Calculations on ZnCu2GeSe4 (No. 82) with r²SCAN with independent particles and HSE06's gap yield an absorption coefficient at 1550 nm of 0.00 per μm.